CoSi2(111) (bare, Si-Co-Si termination), reacted WF6 (split into F5W (on Co and Si) and F (on Si)), coverage 0.91 per nm² / r2SCAN on r2SCAN+rVV10 geometries (remark: other products may be lower) / work function of the adsorbate-covered surface: 5.35 eV
Cu(111) (clean surface), intact adsorbed AlCl, coverage 1.14 per nm² / r2SCAN on r2SCAN+rVV10 geometries / work function of the adsorbate-covered surface: 5.09 eV